First-principles data

According to optB88-vdW, K substituting for Ba in BaPtGe (P213) (12.5% K) has an electronic DOS in a window of about ±0.4 eV centered on the Fermi energy of 0.373 states/eV per atom. At the GGA-PBEsol level, a thin film exposing the (11-20) face of BaPdAs (~9 Å thick, outermost Pd replaced by Ni) shows a theoretical VBM–CBM gap of 0.0 eV. At the HSE level, a (010)-oriented ordered Cd0.4Hg0.6S0.2Te0.8 surface (Cm, no. 8) (4.5 Å thick film) shows a theoretical minimum direct band gap of 2.283 eV. At the r²SCAN+D3(BJ)-ATM level, a (110)-oriented Mg2Y3In surface (P4/mmm, no. 123) (10.6 Å thick film) shows an electronic DOS in a window of about ±0.2 eV centered on the Fermi energy of 1.140 states/eV per atom. At the r²SCAN level, Cs3TaO4 (I-42m, no. 121) shows an average volume per atom of 28 Å³ per atom. According to r²SCAN+rVV10, a neutral missing fluorine atom (v_F) in Rb2ReFCl5 (I4mm, no. 107) (36-site supercell) (remark: doubtful: the result may have an error that comes from the set-up or the analysis) has a largest on-site spin moment of 2.584 μB. At the GGA-PBEsol level, ordered Ga0.5Al0.5Sb0.25P0.75 (Pm, no. 6) shows an average volume per atom of 22 Å³ per atom. At the DFT-LDA level, a neutral Ge vacancy (site 1 of 2) in GeSi5 (R3) (48-atom cell) shows a total spin moment ms of the cell of 0.000 μB and a largest on-site spin moment of 0.000 μB. At the GW (G₀W₀@r²SCAN) level, a freestanding sheet of boron monoselenide (BSe) (Fmm2, no. 42) (1L) shows a theoretical minimum direct band gap of 5.218 eV. At the r²SCAN level, a neutral missing iron atom (Va_Fe) (4-fold site) in TaV2Fe3 (P4/mmm, no. 123) (24-site supercell) (remark: doubtful) shows an electronic DOS in a window of about ±0.4 eV centered on the Fermi energy of 0.870 states/eV per atom, a spin polarisation of the electronic states near the Fermi level of 17.05 %, a total spin moment ms of the cell of 8.14 μB and a largest on-site spin moment of 2.062 μB. At the r²SCAN+rVV10 level, a neutral missing fluorine atom (v_F) in SrCuF4 (I4/mcm, no. 140) (24-atom supercell, referenced to the pure elements) shows a formation energy of 4.5 eV. At the r²SCAN level, a substitutional gold impurity at the germanium site (Au_Ge) in stannite-type CZGeS (on 1 of 4 sublattice sites) shows a theoretical largest Eg near the Fermi energy of 0.459 eV and a theoretical HOMO-LUMO gap of 0.000 eV. Experiment gives undoped Cu2ZnGeS4 (stannite, I-42m) a band gap of 2.25 eV (300 K, direct).